Calculated properties

Al(CH3)2Cl* → Al(CH3)2* + Cl* on NiAl(110) (Al/Ni-terminated) with 2.4 nm⁻² of preadsorbed acetylacetonate, 1.64 nm² cell, acac: acetylacetonate
functional: harmonic transition-state theory on r2SCAN+rVV10//rev-vdW-DF2
remark: the same calculation in rev-vdW-DF2 missed its lab check on clean surfaces' barriers; the saddle has no imaginary mode on a rigid slab; may be too fast, as any rise to the separated fragments isn't counted
log10 of the forward rate constant in s⁻¹ (200 °C): 12.5
log10 of the forward rate constant in s⁻¹ (300 °C): 12.6
log10 of the forward rate constant in s⁻¹ (400 °C): 12.6
log10 of the reaction probability per collision from the gas (300 °C, if the layer doesn't block it): 0.0

CH2CH2I adsorbed on Ru(0001) precovered with 9.8 CO per nm², 1.02 nm² cell
functional: RPBE//rev-vdW-DF2
remark: the same calculation in rev-vdW-DF2 missed its lab check on clean surfaces; an adsorbed state may be short-lived
formation energy (against CH4(g), HI(g) and H2(g)): 3.45 eV

alpha-aluminium oxide, W_i, N↑ − N↓ equivalent to 1 μB at q = +3 and 2 μB at q = +2, higher-lying local minimum at q = +3
functional: HISS
remark: one charge is never the lowest (negative U); the same atoms are lower as another defect; such values missed their lab check
emission width at 0 K (electron capture at charge +3): 0.78 eV
emission width at 0 K (hole capture at charge +2): 0.77 eV

YAG (Y3Al5O12) [Ia-3d], Pb on Al's site, on the 16a site with 6 O neighbours at a mean 1.92 Å, with the pure elements as reservoirs
functional: HSE
remark: not checked against measurements
formation energy with Fermi level in mid gap: 7.49 eV
most stable charge with Fermi level in mid gap: 1 e
formation energy with Fermi level at valence band top (charge +1): 4.35 eV
formation energy with Fermi level at valence band top (charge -1): 11.90 eV

ZrSe2-supported SnSSe layer (Se-Sn-S bottom to top) in the registry halfway between AbC AbC and AbC BcA, stacking written from the bottom layer up, anion sites capitalized, lattice mismatch fully accommodated by strain
functional: optB86b-vdW
remark: not checked against measurements; sensitive to the choice of valence shells
energy relative to AbC AbC stacking: 24.95 meV per unit cell
interlayer spacing between the facing atomic planes: 3.139 Å

a-InGaZnO (In:Ga:Zn = 2:3:1), O atom (of a hydroxyl; neighbours Ga at 1.89 Å (which has 5 O), In at 2.10 Å (6 O), Zn at 2.27 Å (5 O); H at 0.990 Å; 0.99 Å from the defect) at interstitial H (charge +1; as a hydroxyl; nearest metals Ga at 2.4 Å, Ga at 2.5 Å, Ga at 2.6 Å, In at 2.8 Å and Zn at 2.8 Å)
functional: r²SCAN
remark: not checked against measurements; a learned potential made the glass; without the cell's charged background, about 0.2 eV higher per unit of positive charge; with the core hole its sign may differ
initial-state O 1s binding-energy shift (relative to its element's mean in the defect-free film): 0.70 eV
initial-state O 1s binding-energy shift (relative to the same atom without the defect): 0.73 eV

gaseous GaMe(NMe3), name: methyl(trimethylamine)gallium
functional: G0W0@ωB97X-D3(BJ)//ωB97X-D3(BJ)
remark: not checked against measurements
binding energy of occupied level 14 (counted from the highest, with levels of like energy grouped): 24.6 eV
binding energy of occupied level 15 (counted from the highest, with levels of like energy grouped): 29.2 eV

amorphous In-Ga oxide (In:Ga = 2:1), O atom (bonded to 2 In and 2 Ga at 1.90 to 2.22 Å), defect-free, quenched sample 4
functional: HSE06 on r2SCAN geometries
remark: such values missed their lab check; a learned potential made the glass
quadrupole coupling C_Q of ¹⁷O: 1.46 MHz

the reactant complex of the gas-phase protolysis W(NH2)2Cl4 + NH3 → W(NH2)3Cl3 + HCl, singlet
functional: ωB97X-D3(BJ)
W-Cl distance (bond that the reaction breaks): 2.46 Å
W-Cl Mayer bond order (bond that the reaction breaks): 0.80
H-N distance (bond that the reaction breaks): 1.02 Å
H-N Mayer bond order (bond that the reaction breaks): 0.94
W-N distance (bond that the reaction forms): 2.29 Å
W-N Mayer bond order (bond that the reaction forms): 0.55

Re_6 on the (101) surface of α-cristobalite SiO2 bearing 4.9 F atoms per nm², lowest-energy isomer identified, without surface reaction
functional: r2SCAN+rVV10
remark: this method missed its lab check; rests on an intact structure that is metastable against reacting with the surface
binding energy per atom against isolated adatoms (positive if bound): 4.04 eV
energy per atom relative to the bulk metal: 3.74 eV
binding energy per atom against free atoms (positive if bound): 4.22 eV
energy to split into adsorbed clusters of 4 and 2 atoms: 8.73 eV
energy to split into adsorbed clusters of 3 and 3 atoms: 10.25 eV

cell of 16 MgO formula units in the NaCl structure with 4 Ba substituting for Mg, P1, one SQS, σ_ij = 0, pseudocubic frame with a ≤ b ≤ c
functional: LDA
remark: not checked against measurements; the rock-salt cell is probably only metastable; the rock-salt cell is partly reconstructed; includes local shifts around the defects
mean polar displacement of Mg along a: 0.063 Å
mean polar displacement of Mg along b: 0.255 Å
mean polar displacement of Mg along c: 0.202 Å
ionic polarization from formal charges: 29.2 μC/cm²

clean W(100), one impact of a neutral 25 eV He atom, impacting along the normal, in-plane distances 1.18 Å and 1.79 Å from two uppermost W atoms, at 0 K
functional: r2SCAN molecular dynamics
remark: one trajectory, not a mean
greatest depth of the He (below the host's highest atom, negative above it): 3.49 Å
closest approach of the projectile to any W atom: 1.07 Å
greatest recoil energy of any of the slab's W atoms: 2.18 eV

AsH3 adsorbed on bare Pd(111), coverage 0.95 per nm², reacted: split into As (on Pd) and 3 × H (on Pd), 3 As-H bonds opened
functional: RPBE
remark: the same calculation in r2SCAN+rVV10 missed its lab check; other products may be lower
reactive adsorption energy from the gas (negative if exothermic): -3.14 eV

HfO2 [Pca21], Sr on Hf's site next to interstitial H, charge 0, spin 1/2, about C1 symmetry, nucleus: Hf with 7 O at 2.02 to 2.24 Å, 3.1 Å from the atom with the most spin
functional: r2SCAN on HSE06 geometries
remark: this charge is never the stable one; the electron may be partly the host's own; the isotropic part lacks core polarization
isotropic ¹⁷⁷Hf hyperfine coupling a: -6.83 MHz
axial ¹⁷⁷Hf hyperfine coupling b (A∥ = a + 2b): -0.29 MHz

clean Ag(111), ordered monolayer of the sulfonic acid C10H5F17O3S (R-SO3H → RSO3* + ½ H2, R = 1H,1H,2H,2H-perfluorodecyl), areal density 2.32 nm⁻², 1-molecule supercell
functional: rev-vdW-DF2
number of gauche bonds in the tails: 0 per cell
mean number of bonds to the surface: 2 per molecule
mean bond length from the molecule's O to the surface's Ag: 2.29 Å

Ti2AlC [P63/mmc], Cr migration by the interstitial mechanism
functional: PBEsol on r2SCAN geometries
remark: not checked against measurements
migration barrier (within the (001) plane): 0.28 eV
upper bound on the migration barrier (in all three dimensions): 4.48 eV
solution energy at the highest saddle (against bulk Cr): 2.64 eV

F-43m phase of GaSb with Si-for-Ga substitution at 6.25% of the Ga positions (doping level 1.1×10²¹ cm⁻³), neutral dopants in a periodic supercell, lattice constants fixed at the undoped r2SCAN+rVV10 values, without SOC
functional: TASK on r2SCAN geometries
remark: not checked against measurements
dopant scattering potential for electrons (rms matrix element times cell volume, between states 1.03 Å⁻¹ apart and 0.17 eV from the band edge): 43 eV Å³

gaseous InBr3(C2H4), name: tribromo(ethylene)indium
functional: G0W0@ωB97X-D3(BJ)//ωB97X-D3(BJ)
remark: not checked against measurements
binding energy of occupied level 14 (counted from the highest, with levels of like energy grouped): 25.8 eV
binding energy of occupied level 15 (counted from the highest, with levels of like energy grouped): 26.4 eV

SiH3CH3 adsorbed on Co/Si-terminated CoSi(100) precovered with 2.6 acac per nm², 1.56 nm² cell, acac: acetylacetonate
functional: r2SCAN+rVV10//rev-vdW-DF2
remark: the same calculation in rev-vdW-DF2 missed its lab check on clean surfaces; it may split as it lands; the slab's lower magnetic state isn't used; the clean surface's cell may differ in width; it binds differently on the clean surface
change in adsorption energy from the clean surface (positive if weaker): 1.11 eV

F elimination from adsorbed IrF6 to adsorbed IrF5 on Si-terminated IrSi(011) (lattice axes b < a < c) carrying 7.6 I/nm², cell cross-section 1.57 nm^2
functional: rev-vdW-DF2
remark: this method missed its lab check on clean surfaces' barriers; the layer rearranges into a higher form than its reference, and a lower one may exist; the clean surface's value is doubtful
energy of the transition state less that on the clean surface, both relative to the gas: 1.99 eV

a-Al2O3 on monolayer WSe2, Al atom (bonded to 5 O at 1.83 to 1.99 Å; 1.8 Å from the defect's centre; 2.2 Å into the amorphous Al2O3 from the interface) at an O dangling bond (backed by one Al) (charge -1; 1.4 Å into the amorphous Al2O3 from the interface) in a stack
functional: r2SCAN ΔSCF on HSE06+D3(BJ) geometries
remark: atoms' shifts narrowly missed their lab check; one small model of the interface; includes a wider rearrangement of the stack; a bond of the stack has broken; the frozen core made Al's shifts 12% off in test molecules
core-level Al 2p binding-energy shift (relative to the same atom without the defect): 0.14 eV

a-InGaZnO (In:Ga:Zn = 1:1:4), O atom (bonded to 1 In, 1 Ga and 2 Zn; 3.21 Å from the defect) at an O vacancy (charge 0; the missing O was bonded to 1 Ga and 2 Zn; nearest metals Ga at 1.5 Å, Zn at 1.7 Å, Zn at 2.2 Å, Zn at 3.1 Å and Zn at 3.2 Å)
functional: HSE06 on r2SCAN geometries
remark: such values missed their lab check; a learned potential made the glass
quadrupole coupling C_Q of ¹⁷O: -2.07 MHz

GaN (gallium(III) nitride), S_N-V_N pair, charge 0, Cs symmetry, atom: the defect's S, with 4 Ga as neighbours
functional: r²SCAN
remark: the structure may be metastable in r2SCAN
single-atom (Einstein) wavenumber (stiffest axis, with all other atoms held): 359 cm-1
single-atom (Einstein) wavenumber (middle axis, with all other atoms held): 353 cm-1
single-atom (Einstein) wavenumber (softest axis, with all other atoms held): 330 cm-1

β-Ga2O3 [C2/m], Ta on Ga's site, on the Ga site with 6 O neighbours at a mean 2.00 Å, net spin 0 μB at charge +2 and 1 μB at charge +1
functional: HSE
mass-weighted displacement ΔQ between the charge states (+2/+1): 1.83 amu^½ Å
largest displacement of an atom between the charge states (+2/+1): 0.14 Å